H-phase Ti2AlC by RPBE (remark: doubtful: it includes the strain energy of another functional's geometry) -> ΔHf -0.72 eV atom⁻¹
CsLuS2 [R-3m] by r2SCAN -> ΔHf -2.09 eV atom⁻¹
TiZrN2 [C2/m] by optB86b-vdW (remark: doubtful: it includes the strain energy of another functional's geometry) -> ΔHf -1.92 eV atom⁻¹
ordered Hf0.5Ti0.5SeTe0.5S0.5 [P3m1, #156], 1/1 superlattice by PBE+D3(BJ) -> ΔHf -1.21 eV atom⁻¹
Pd2PbGe [Pmn2_1, #31] by r2SCAN -> ΔHf -0.36 eV atom⁻¹
SnPb3Se4 [R3m, #160] by PET-OMAD-S (machine-learned potential) -> ΔHf -0.51 eV atom⁻¹
SrSeS [Cmmm, #65], 1/1 superlattice by optB88-vdW (remark: doubtful: it includes the strain energy of another functional's geometry) -> ΔHf -1.43 eV atom⁻¹
In2GaN3 [P3m1, #156] by PBE+D3 (remark: doubtful: it includes the strain energy of another functional's geometry) -> ΔHf -0.10 eV atom⁻¹